Crystal; Symmetry; Case; Functional; Remark; Result; measured
CoCu2Al8; C2/m, No. 12; -; HSEsol; -; calculated band gap 0.0 eV; -
rock salt gallium nitride; -; Sb(Ga), 1 of 27 replaced; PBEsol; -; substitution energy 2.5 eV; -
Ba2TiS3Se; Immm; (010) surface, 7.3 Å film; r²SCAN; -; ionization potential 4.4 eV; -
LaSb5O12; R-3m, No. 166; Bi(Sb) (6-fold site), 1 of 10 replaced; PBEsol; -; substitution energy 2.4 eV; -
Zn4CdIn3Ga4; I4mm, No. 107; -; LDA; doubtful: it includes the strain energy of another functional's geometry; energy of mixing from ZnInGa and ZnCdGa in the P4/nmm structure 2.910 meV/atom; -
Hf3In4; P4/mbm; (100) surface, 15.2 Å film; N12; -; density of states within about 0.2 eV of the Fermi level 0.994 states/eV per atom; -
reidite (zirconium silicate); I41/a, No. 88; -; r²SCAN; -; "density 5.143 g/cm³; mean distance to the nearest neighbour 1.734 Å; lattice constant a 4.742 Å; lattice constant c 10.53 Å; mean distance from Si to its 4 nearest neighbours 1.651 Å"; density = 5.19 g/cm³ (scheelite type), a = 4.73, c = 10.48 Å (scheelite-type, high-pressure phase)
ilmenite-type ZnTiO3; R-3; Re substituting for Ti, 1 in 8; HSE06; -; "calculated widest gap near the Fermi level 2.601 eV; calculated gap between filled and empty levels 2.601 eV; net spin moment of the cell 3 μB"; undoped ZnTiO3 (R-3): band gap = 3.06 eV
HfTiCu(001) surface; P4/nmm, No. 129; 10.6 Å thick film; optB88-vdW; doubtful: it includes the strain energy of another functional's geometry; surface energy 2.6 J/m²; -
Zr2MoSi2; P4/mbm, No. 127; Ga(Si), 1 of 12 replaced; MS-B86bl; doubtful: it includes the strain energy of another functional's geometry; substitution energy 0.6 eV; -
Be2SnGeP4(100) surface; I-4, No. 82; 13.2 Å thick film; LDA; doubtful: it includes the strain energy of another functional's geometry; surface energy 1.2 J/m²; -
FePt3Ni4(010) surface; Immm, No. 71; 5.6 Å thick film; LDA; doubtful; spin polarisation near the Fermi level -44.44 %; -
PtFeO2; -; (11-20)-oriented slab, approximately 8 Å thick, indexed in the unit cell of the ordered structure; r²SCAN; doubtful; work function 4.6 eV; -
Sn6Se11S; Cm, No. 8; -; rev-vdW-DF2; -; energy of mixing from SnS2 and SnSe2 in the R-3m structure 2.479 meV/atom; -
WCr2; -; (001)-oriented slab, ~13 Å thick; LDA; -; net moment 0.3 μB per atom; -
ZrGe3O8; P2, No. 3; -; HSE06; -; energy of formation -2.1 eV per atom; -
Ti4Fe3Ni; Pmmm; Zr substituting for Ti (next to 8 Fe), 1 in 16; r²SCAN; -; substitution energy 0.8 eV; -
Ta4MoCr; P4/mmm; (110) surface, 11.2 Å film; r²SCAN+rVV10; -; density of states within about 0.2 eV of the Fermi level 0.867 states/eV per atom; -
Au12In3Bi; Amm2, No. 38; V(Au) (q = 0) (site 4 of 7), 32-atom simulation cell; r²SCAN; -; density of states within about 0.4 eV of the Fermi level 0.283 states/eV per atom; -
Rb4NaAgLi2Te4; I-42m, No. 121; -; r²SCAN; -; "shear modulus (Hill average) 10.25 GPa; Young's modulus (Hill average) 26.30 GPa; highest zone-centre vibration of the computed cell 271.8 cm⁻¹; Poisson's ratio (Hill average) 0.283; longitudinal speed of sound in a polycrystal 2.889 km/s; transverse speed of sound in a polycrystal 1.591 km/s"; -
Ga2AlAs3; Cc; -; PBEsol; -; "longitudinal speed of sound in a polycrystal 5.119 km/s; transverse speed of sound in a polycrystal 2.931 km/s; elastic Debye temperature 342.3 K"; -
LuAlNb2O8; P1, No. 1; Hf(Nb) (6-fold site), 1 of 6 replaced; HSE06; doubtful: two programs disagree under PBEsol; substitution energy 0.6 eV; -
Mo3IrPt2(100) surface; P2/m, No. 10; 4.9 Å thick film; LDA; -; calculated band gap 0.0 eV; -
Pd2Ni2AgIn5; P3m1; neutral In vacancy (site 5 of 5), 30-atom cell, from the pure elements; PBEsol; -; defect formation energy 2.5 eV; -